Crystal, Symmetry, Theory, Result
S5Sn2Tl2, "C2/c, No. 15", r²SCAN+rVV10 shifted to the HSE06 gap, n(0) 2.69; ε∞ 7.25; RI at 589 nm 2.97; double refraction at long wavelengths 0.188; refractive-index anisotropy at 589 nm 0.299; photon energy at which the direct absorption coefficient reaches 1 μm⁻¹ 2.45 eV
As6Ba3Si4, "P2_1/m, No. 11", r²SCAN+rVV10 shifted to the HSE06 gap, n(0) 3.11; ε∞ 9.66; RI at 589 nm 3.66; double refraction at long wavelengths 0.179; refractive-index anisotropy at 589 nm 0.179; photon energy at which the direct absorption coefficient reaches 1 μm⁻¹ 1.72 eV
Bi3LaSe6, "P2_1/m, No. 11", r²SCAN shifted to the HSE06 gap with spin–orbit coupling, n(0) 3.65; ε∞ 13.3; RI at 589 nm 4.35; double refraction at long wavelengths 0.142; refractive-index anisotropy at 589 nm 0.446; photon energy at which the direct absorption coefficient reaches 1 μm⁻¹ 1.07 eV
LuO6Y3, "C2, No. 5", r²SCAN shifted to the HSE06 gap, n(0) 1.90; ε∞ 3.59; RI at 589 nm 1.92; double refraction at long wavelengths 0.001; refractive-index anisotropy at 589 nm 0.002; Abbe's number 46
SrThBr6, Pmma, r²SCAN+rVV10 shifted to the HSE06 gap, n(0) 2.04; ε∞ 4.16; RI at 589 nm 2.10; double refraction at long wavelengths 0.062; refractive-index anisotropy at 589 nm 0.069; Abbe's number 23
Cu3KTe2, "C2/m, No. 12", r²SCAN shifted to the HSE06 gap, n(0) 2.84; ε∞ 8.04; RI at 589 nm 3.19; double refraction at long wavelengths 0.204; refractive-index anisotropy at 589 nm 0.177; photon energy at which the direct absorption coefficient reaches 1 μm⁻¹ 1.47 eV
C2EuMnO6, "R-3, No. 148", r²SCAN+U shifted to the HSE06 gap, n(0) 1.74; ε∞ 3.02; RI at 589 nm 1.78; double refraction at long wavelengths 0.157; refractive-index anisotropy at 589 nm 0.165; Abbe's number 17
HfO9Sr3V2, "C2, No. 5", r²SCAN+U shifted to the HSE06 gap, n(0) 2.20; ε∞ 4.86; RI at 589 nm 2.33; double refraction at long wavelengths 0.072; refractive-index anisotropy at 589 nm 0.099; photon energy at which the direct absorption coefficient reaches 1 μm⁻¹ 2.95 eV
C4H14Br4N2Pb, "P-1, No. 2", r²SCAN+rVV10 shifted to the HSE06 gap, n(0) 1.88; ε∞ 3.52; RI at 589 nm 1.95; double refraction at long wavelengths 0.031; refractive-index anisotropy at 589 nm 0.050; Abbe's number 16
Li4Al3Ge3O12I, P-43n, r²SCAN shifted to the HSE06 gap, n(0) 1.64; ε∞ 2.67; RI at 589 nm 1.66; Abbe's number 43; photon energy at which the direct absorption coefficient reaches 1 μm⁻¹ 4.67 eV; calculated onset–gap separation (E_onset − E_gap) 0.04 eV
C8H8Br2F2, "P2_1/c, No. 14", r²SCAN+rVV10 shifted to the HSE06 gap, n(0) 1.68; ε∞ 2.82; RI at 589 nm 1.70; double refraction at long wavelengths 0.066; refractive-index anisotropy at 589 nm 0.072; Abbe's number 54
B4BiO12Sc3, "R32, No. 155", r²SCAN shifted to the HSE06 gap with spin–orbit coupling, n(0) 1.93; ε∞ 3.74; RI at 589 nm 1.98; double refraction at long wavelengths 0.070; refractive-index anisotropy at 589 nm 0.075; Abbe's number 29
C20H40Ag2N2O6S8, "P-1, No. 2", r²SCAN+rVV10 shifted to the HSE06 gap, n(0) 1.78; ε∞ 3.17; RI at 589 nm 1.81; double refraction at long wavelengths 0.081; refractive-index anisotropy at 589 nm 0.087; Abbe's number 39
BiInSn2Te5, "Cmc2_1, No. 36", r²SCAN+rVV10 shifted to the HSE06 gap, n(0) 4.17; ε∞ 17.4; RI at 589 nm 5.40; double refraction at long wavelengths 0.478; refractive-index anisotropy at 589 nm 0.472; photon energy at which the direct absorption coefficient reaches 1 μm⁻¹ 1.46 eV
CsS2Tb, "P6_3/mmc, No. 194", r²SCAN+rVV10 shifted to the HSE06 gap, n(0) 2.18; ε∞ 4.75; RI at 589 nm 2.28; double refraction at long wavelengths 0.055; refractive-index anisotropy at 589 nm 0.068; Abbe's number 16
GaMo3S6, "Imm2, No. 44", r²SCAN shifted to the HSE06 gap, n(0) 3.31; ε∞ 11.0; RI at 589 nm 3.99; double refraction at long wavelengths 0.033; refractive-index anisotropy at 589 nm 0.120; photon energy at which the direct absorption coefficient reaches 1 μm⁻¹ 1.93 eV